First-principles data

PBE+D3(BJ) gives a nanosheet of Pb3SnO4 (lead tin oxide) in Pm (1L) (remark: doubtful) a VBM depth below vacuum of 4.92 eV.

DFT (PBEsol) predicts that a nanosheet of ordered In0.5Ga0.5S in R3m (1L) (remark: doubtful) has a VBM depth below vacuum of 6.52 eV.

DFT-LDA gives a nanosheet of ordered MoS1.25Se0.25Te0.5 in Cm (2L) (remark: doubtful) a VBM depth below vacuum of 4.36 eV.

HSE06@PBE gives the (11-20) surface of Mg3SSeTe in P3m1 (6.4 Å film) a VBM depth below vacuum of 6.13 eV.